DFT results

| Formula | Symmetry | System | Method | Remark | Result |
|---|---|---|---|---|---|
| In2O3 (Ia-3) with Y on 6.25% of the In sites (1.9×10²¹ cm⁻³) | - | periodic array of neutral dopants, site beside 6 O, at the undoped r2SCAN lattice, site symmetry 2, no spin-orbit coupling | TASK on r²SCAN geometries | the same calculation in HSE06 missed its lab check; another form is close in energy, and other methods may prefer it | calculated Δ(E$_{C}$ − E$_{V}$) on doping for the host-like band edges 0.245 eV |
| solute N at the Σ9 (111)/($\bar{1}$$\bar{1}$5) asymmetric grain boundary ([1$\bar{1}$0] tilt axis) in fcc copper | - | solute concentration at the boundary of 1 atom/1.00 nm² | PBEsol | the same calculation in r2SCAN missed its lab check | solute binding energy at the most stable site relative to an interstitial site in bulk Cu, negative if bound -0.50 eV |
| GaAl7N8 | Cm | Sb on Al's site, an ordered alloy, on the 4b site with 4 N neighbours at a mean 1.89 Å | G₀W₀@r²SCAN + r²SCAN relaxation energies | the host's gap may be too narrow; not converged with the cell's size; not checked against measurements | ε(0/+) − E$_{v}$ 3.41 eV |
| bulk TiO$_{2}$ crystal | I41/amd | etch reaction TiO2(s) + 4 CH3OH(g) → Ti(OCH3)4(g) + 2 H2O(g) | ωB97M-V//r²SCAN+rVV10 | only r2SCAN+rVV10 has a lab check's verdict | overall reaction energy per atom removed 0.98 eV |
| CoH* + * → Co* + H* on Co(0001), with * a surface site | - | - | RPBE//rev-vdW-DF2 | the saddle is mainly another motion than the bond's breaking | activation energy (E$_{a}$) relative to the adsorbed reactant state 0.05 eV |
| AlF adsorbed on Mo(321) | - | - | RPBE//rev-vdW-DF2 | the same calculation in rev-vdW-DF2 missed its lab check | E$_{ads}$ (negative if bound) -2.76 eV; formation energy (reference species: Al(s), HF(g), H$_{2}$(g)) -2.71 eV |
| parallel bilayer of SnSe2 on ZrSe2 midway between AbC AbC and AbC BcA stacking | - | stacking written from the bottom layer up, anion sites capitalized, lattice mismatch fully accommodated by strain | optB86b-vdW | not checked against measurements; sensitive to the choice of valence shells | ΔE relative to AbC AbC stacking 26.65 meV per unit cell; spacing of the atomic planes bounding the van der Waals gap 3.128 Å |
| the reaction CH3N(C)CH3* → CH3N(C)CH2* + H* on W(110) | - | - | optB88-vdW//rev-vdW-DF2 | not checked against measurements | reaction energy for separately adsorbed reactants and products -0.32 eV |
| Σ51 (551)[1-10] symmetric tilt grain boundary in rock-salt TiN | - | - | LDA + Landauer transport | the same calculation in r2SCAN missed its lab check on pure metals' clean boundaries; its magnetic state is unsure | specific resistance 0.534 fΩ m²; average reflection probability R 40.3 %; Landauer conductance per unit area 0.7547 ×10¹⁵ S/m² |
| carbon-doped oxide (SiCOH) with two CH3 for every three Si (amorphous Si$_{27}$C$_{18}$O$_{45}$H$_{54}$ model) | - | reaction Si-O + HCl → Si-Cl + H-O of one molecule with one Si-O bond, single site chosen for a low-energy transition state: bond length 1.65 Å, Si under attack with 3 O and 1 C neighbors, departing O with 2 Si neighbors and a bond angle of 127° | PBE0-D3(BJ) on r²SCAN+rVV10 geometries | barely checked against measurements; the glass is a bond-switching model; probably about 0.2 eV too low, to judge by coupled cluster on molecules | energy of the transition state with respect to the separated reactants (free molecule and glass) 0.76 eV; activation barrier ΔE‡ referenced to the molecule's most stable precursor state at the bond 0.97 eV |
| acid hydrolysis of the Si-O bond in the silicon oxynitride cluster model Si(NHSiH$_{3}$)(OSiH$_{3}$)(OH)-OSiH$_{3}$ by aqueous H$_{3}$O⁺ | - | extra explicit waters: 3, etchant: 1 M, mechanism: associative | LC-ωPBE-D3(BJ)/SMD//B3LYP-D4 | this method missed its lab check; in ωB97M-V/SMD it lies below a neighboring minimum, so is no barrier from that side | Gibbs energy ΔG of transition state 2 (transfer of hydrogen) relative to the infinitely separated reactants at 25 °C 36.4 kJ/mol |
| gas-phase reaction WCl5 + C6H5OH → W(OC6H5)Cl4 + HCl | - | second reactant: a molecular model of a phenolic hydroxyl; surface modeled: an oxidised carbon mask, or a resist | transition-state theory with Eckart tunneling on ωB97M-V//ωB97X-D3(BJ) | not checked against measurements; strong spin-orbit coupling is left out | decadic logarithm of the fraction of reactive collisions in the infinite-pressure limit at 100 °C -6.4; decadic logarithm of the fraction of reactive collisions in the infinite-pressure limit at 200 °C -6.4; decadic logarithm of the fraction of reactive collisions in the infinite-pressure limit at 300 °C -6.3; decadic logarithm of the fraction of reactive collisions in the infinite-pressure limit at 400 °C -6.2 |
| rutile TiO$_{2}$ supercell (16 formula units) containing 1 oxygen vacancy and 2 Al substituting for Ti | - | epitaxial (100) film at a biaxial strain of +2%, most stable of the arrangements tested, P1 structure, in the ideal rutile frame | PBEsol on r²SCAN+rVV10 geometries | not checked against measurements; the rutile cell can't hold a distortion that may lower it | site-averaged aa component of the Al Born effective charge tensor 3.88 e; mean Born charge of aluminum in the b direction 4.01 e; mean cc component of the Born effective charge tensor of Al 3.50 e; site-averaged aa component of the Ti Born effective charge tensor 5.32 e; mean Born charge of titanium in the b direction 5.62 e; mean cc component of the Born effective charge tensor of Ti 6.84 e |
| gaseous BCl3(py) | - | name: trichloro(pyridine)boron | ωB97M-V//ωB97X-D3(BJ) | - | Cl 3p character of the vertically ionized orbital 100 %; r$_{rms}$ of the orbital vacated on vertical ionisation 2.1 Å |
| O-bound H⁺ at the 180° DW on (100) in o-HfO$_{2}$ (Pca2_1) | - | with the tetragonal pattern reversed and the polar layers in register, charge +1, defect at (0.25, 0.75, 0.25) of the non-polar parent's cell, 3-fold O site, one defect per 51 Å² of wall, wall moving with oxygen crossing the cation plane | PBEsol on r²SCAN+rVV10 geometries | not checked against measurements | domain-wall propagation barrier in the absence of the defect, at equal wall area 0.103 eV |
| diamond cubic Si | Fd$\bar{3}$m | As–Pt defect pair (AsSi–PtSi), charge -1, spin 1, about C3v symmetry, nucleus: As with 3 Si at 2.37 Å and 1 Pt at 2.42 Å, part of the defect, 2.42 Å from the atom with the most spin | HSE06 | the ground state is unsure; sensitive to the k-mesh; the isotropic part lacks core polarization; in a test radical the isotropic part was over 25% off the all-electron value | ⁷⁵As isotropic hyperfine coupling constant a$_{iso}$ -48.7 MHz; ⁷⁵As anisotropic HFCC (A∥ − A$_{iso}$)/2 -1.41 MHz |